DFT results

At the r²SCAN+rVV10//rev-vdW-DF2 level, the reaction Ru(Me-amd)* → Ru* + Me-amd* on Ru(10-15) (Me-amd: N,N'-dimethylacetamidinate) (remark: the same calculation in rev-vdW-DF2 missed its lab check; no saddle was found on the path) shows a barrier along the proposed path, relative to the adsorbed reactant of 0.30 eV.
According to LAK on r²SCAN geometries, β-Ga2O3 (C2/m) with Ta on 2.5% of the Ga sites (9.5×10²⁰ cm⁻³) (periodic array of neutral dopants, site beside 6 O, at the undoped r2SCAN lattice, no spin-orbit coupling) (remark: not checked against measurements) has an atom-projected weight of Ta at the conduction band edge E_C of 19 % and a difference in conduction band edge energy between spin channels (minority minus majority) of 0.106 eV.
According to HSE06 on r²SCAN geometries, an O vacancy (charge +1; the missing O was bonded to 1 Ga and 2 Zn; nearest metals Ga at 1.6 Å, Zn at 1.9 Å, Zn at 1.9 Å, Zn at 3.4 Å and Zn at 3.5 Å) in amorphous Ga-Zn-O with Ga:Zn = 1:1 (remark: not checked against measurements; a learned potential made the glass; this form is never the stable one in HSE06) has a root-mean-square width of the entire electron spin resonance spectrum arising from indium, gallium and hydrogen hyperfine interactions of 27.4 mT, a standard deviation of the full EPR spectrum due to In, Ga and H hyperfine splittings excluding the largest-contributing nucleus of 4.7 mT and a participation ratio (PR) of the spin density as a fraction of a roughly 160-atom cell of 0.064.
According to rev-vdW-DF2, the reaction RuH(PF3)* → RuH* + PF3* on Ru/Si-terminated CsCl-type RuSi(110) (remark: this method missed its lab check) has an E_TS − E_IS, with the adsorbed reactant as initial state of 1.08 eV.
At the PBE0-D3(BJ)//ωB97X-D3(BJ) level, the gas-phase reaction MoCl5 + Si(OH)(NH2)3 → Mo(OSi(NH2)3)Cl4 + HCl (second reactant: a molecular model of a silanol on nitride; surface modeled: silicon nitride) (remark: not checked against measurements) shows a Δ‡H at 298 K (doublet PES, referenced to separated reactants) of -20.2 kJ/mol.
According to rev-vdW-DF2, Ir(CH2CCH2) adspecies on the Si-terminated (011) surface of IrSi (cell axes b < a < c) has a d(Ir_ads–Si_surf), shortest of 2.30 Å, a shortest Ir-Ir bond length at the adsorbate/surface interface of 2.69 Å, a d(C_ads–Si_surf), shortest of 1.92 Å, a d(C_ads–Ir_surf), shortest of 2.10 Å, a largest C-H bond length inside the adsorbate of 1.10 Å and a largest Ir-C bond length inside the adsorbate of 2.20 Å.
At the HSE06 on r²SCAN+rVV10 geometries level, a free-standing (001) slab of polar orthorhombic (Pca21) HfO2 with 4 cation layers (polar axis c, with 2 H2O taken up on each face per 26 Å² cell) (remark: not checked against measurements; it may have no barrier to the lower form; sensitive to the arrangement of H; only metastable) shows an E_vac at the face with positive polarisation charge referenced to E_vac at the face with negative polarisation charge of -0.80 eV.
According to rev-vdW-DF2//r²SCAN+rVV10, the reaction Ru(chd)(CO)3 → Ru(chd)(CO)2* + CO* (Ru(chd)(CO)3 = tricarbonyl(1,3-cyclohexadiene)ruthenium) on bare (110) face of molybdenum (1.12 nm² cell) (remark: not checked against measurements) has a ΔE, separated reactants → adsorbed products of -5.16 eV.
According to ωB97M-V//PBE0-D3(BJ), the gas-phase reaction MoO(OH)4 → MoO(OH)3 + OH (remark: not checked against measurements) has a bond dissociation energy at 298 K (as an enthalpy) of 286.2 kJ/mol, a free energy change ΔG for the reaction at 298 K, 1 bar of 237 kJ/mol, a free energy change ΔG for the reaction at 500 K, 1 bar of 202 kJ/mol and a free energy change ΔG for the reaction at 700 K, 1 bar of 168 kJ/mol.
At the r²SCAN level, an O atom (neighbours Zn at 2.00 Å (which has 4 O), In at 2.08 Å (4 O), In at 2.17 Å (5 O), In at 2.31 Å (6 O); 2.79 Å from the defect) at an O vacancy (charge +1; the missing O was bonded to 3 In; nearest metals In at 1.9 Å, In at 2.1 Å, In at 2.2 Å, Zn at 3.5 Å and Zn at 3.6 Å) in amorphous In-Zn oxide (In:Zn = 2:1) (remark: not checked against measurements; a learned potential made the glass; the structure isn't a minimum in HSE06; it may ionize in a larger cell; this form is never the stable one in HSE06) shows a one-third of the trace of the ¹⁷O hyperfine tensor of -50.5 MHz, a ¹⁷O hyperfine tensor eigenvalue closest to zero of -41.5 MHz, an intermediate-magnitude principal value of the ¹⁷O hyperfine tensor of -41.7 MHz and a ¹⁷O hyperfine principal value (largest in magnitude) of -68.3 MHz.
According to scalar-relativistic LDA, a pair of neutral La and Hf atoms in vacuum (lowest electronic state found, relative to the separate atoms) (remark: not checked against measurements; lacks spin-orbit coupling, which matters here) has a potential energy of interaction with the atoms 1.1 Å apart of 185.9 eV, a potential energy of interaction with the atoms 1.2 Å apart of 119.3 eV, a potential energy of interaction with the atoms 1.3 Å apart of 77.16 eV, a potential energy of interaction with the atoms 1.4 Å apart of 49.28 eV, a potential energy of interaction with the atoms 1.5 Å apart of 30.96 eV and a potential energy of interaction with the atoms 1.6 Å apart of 18.75 eV.
According to LAK on r²SCAN geometries, a Zn atom (bonded to 4 O; 3.86 Å from the defect) at interstitial H (charge +1; as a hydroxyl; nearest metals Ga at 2.5 Å, Zn at 2.5 Å, Zn at 2.5 Å, Zn at 2.6 Å and Zn at 2.9 Å) in amorphous InGaZnO_x (In/Ga/Zn molar ratio 1/1/4) (remark: such values missed their lab check; a learned potential made the glass) has an electric quadrupole interaction constant C_Q(⁶⁷Zn) of 16.7 MHz.
According to PBE0-D3(BJ), the gas-phase reaction PF2 → PF + F has a d(P-F) to the leaving ligand in the reactant of 1.585 Å, a sum of Wiberg-Mayer bond orders to the leaving ligand of 0.80, a compliance-based force constant of the bond that breaks of 503 N/m, a q_Bader(LG), reactant (LG = leaving group) of -0.81 e and an electronic bond dissociation energy without fragment relaxation of 493 kJ/mol.
According to HSE, interstitial O in amorphous In-Zn-O with an In/Zn atomic ratio of 1/1 (mean over sites) (remark: a learned potential made the glass; not checked against measurements, and a related check on crystals missed; the RPA puts such levels lower in energy) has a (-2/0) defect level below the bottom of the conduction band of 0.56 eV.
At the r²SCAN+rVV10 level, monoclinic P21/c ZrO2 with 6.25% cation-site Al doping and 1.56% of O sites vacant for charge compensation (clamped to the polar phase's (001) plane at -2% biaxial strain, in its own lowest orientation, one quasi-random Zr30Al2O63 cell) shows a volume per cation of 33.83 Å^3 and a mean in-plane stress (tensile positive) of -7.9 GPa.
At the a mean-field microkinetic model on optB88-vdW//rev-vdW-DF2 (worse than guessing on published processes) level, thermal AB-cycle ALD of CoSi (A = Co(CO)3(NO), B = SiH3Cl) on Co/Si-terminated CoSi(100) (doses: 10 Pa for 2 s then 100 Pa for 10 s, with 5 s purges) (remark: this model missed its lab check; growth from the precursor alone may be false; the model has no sink for the precursor's carbon, so any that stays limits growth; some by-products' volatility is assumed; saturation is unsure, as dense layers rebuild the surface; self-limited growth, off the film's composition, with solid SiO2 favoured; the precursor alone deposits more if its residues can form a compound; growth that counts as self-limited may still rise with the dose) shows a net Co growth per cycle at 300 °C of 1.7 atoms/nm², a net Si growth per cycle at 300 °C of 3.4 atoms/nm², a net Co growth per cycle at 400 °C of 3.0 atoms/nm² and a net Si growth per cycle at 400 °C of 5.9 atoms/nm².
According to rev-vdW-DF2, atomic Si adsorbed on Si-terminated C54-TiSi2(111) precovered with 8.8 Si per nm² (1.36 nm² cell) has a shortest Si-Si bond length at the adsorbate/surface interface of 2.53 Å and a d(Si_ads–Ti_surf), shortest of 2.78 Å.
At the rev-vdW-DF2//r²SCAN+rVV10 level, the removal of one surface atom as H2O(g) on (10-10)-oriented wurtzite ZnO with 3.0 HCl/nm² adsorbed on a previously adsorbate-free surface (1.34 nm² cell) (remark: not checked against measurements; an upper bound) shows a ΔE_removal at the most favorable site found, with any ligands drawn from the surface of 2.01 eV.
According to RPBE on rescaled rev-vdW-DF2 geometries, subsurface O migration toward the (100) surface of Cu (1.7 O atoms/nm², from its most stable site 2.15 to 4.3 Å deep to that up to 2.15 Å deep) has an overall ΔE‡ (no ZPE correction) of 0.55 eV.
At the HSE level, Se_S defect in a free-standing 1T-PtS2 monolayer (remark: such sites, shapes and spins missed their lab check) shows a total spin magnetization for charge state +1 of 1 μB, a nearest-neighbor Se–Pt distance in charge state +1 of 2.48 Å, a Bader (QTAIM) charge of the Se atom, q = +1 of 0.03 e, a total spin magnetization for charge state 0 of 0.0 μB, a nearest-neighbor Se–Pt distance in charge state 0 of 2.48 Å and a Bader (QTAIM) charge of the Se atom, q = 0 of -0.03 e.
At the r²SCAN+rVV10//rev-vdW-DF2 level, CHNH(ads) → HCN(ads) + H(ads) on Al-terminated γ-TiAl(110) (remark: the same calculation in rev-vdW-DF2 missed its lab check; the slab's lower magnetic state isn't used) shows an E_TS − E_IS, with the adsorbed reactant as initial state of 0.53 eV.
At the r²SCAN level, V_O with added H near the a-SiO2/a-InGaZnO4 interface (model 2) (1.7 Å into the amorphous SiO2 from interface 1) (remark: one site in one model; a nearby site is lower; a lower state of another sort isn't counted; includes a wider rearrangement of the stack; the passivant doesn't stay bonded at the defect; not checked against measurements) shows a binding energy of H relative to a free H atom (positive if bound), charge state +1 before and after binding of 3.38 eV.
At the r²SCAN ΔSCF on r²SCAN+rVV10 geometries level, a surface Ni atom (bonded to 4 Si, and to Se of the adsorbate; 0.1 Å above the adsorbate-free surface's top heavy atom) beside reacted H2Se (split into Se (on Ni and Si) and 2 × H (on Si)) on bare NiSi(010), in the setting Pnma, whose b is the shortest axis (coverage 0.89 per nm²) (remark: its lab check passed, but had no case like this; the thin slab distorts; the surface is metastable, as it has a lower form; its calibration, in a metal, may not carry over; other products may be lower) shows a Ni 2p3/2 core-level binding energy relative to E_F (calibrated against one experimental peak) of 853.00 eV.
According to r²SCAN+rVV10, a C atom (in C2HF3O2; bonded to 2 O and C, and to C of the surface) of reacted CF3COOH (turned into C3H4F3O2 (with CH3 from the slab, on Si)) on α-cristobalite SiO2 (101) with a trimethylsiloxy grafting density of 2.4 nm⁻² and a surface OH density of 2.4 nm⁻² (coverage 0.61 per nm²) (remark: one of several forms of this termination; other products may be lower) has a shortest C–O bond length of 1.40 Å, a length of the longest carbon–oxygen bond of 1.41 Å, a bond distance R(C–C) of 1.55 Å, a C–C bond length to the surface of 1.51 Å and a vertical distance above the highest heavy atom of the adsorbate-free surface of -0.3 Å.